compound  space group  case  theory  mean lateral strain ε_lat [%]
Ta5MoC3N3  P3m1, No. 156  under uniaxial strain of -2% in the [11-20] direction  DFT (PBEsol)  0.484
ThOs2Si2  I4/mmm, No. 139  under uniaxial strain of -1.5% in the [001] direction  DFT (r2SCAN)  0.368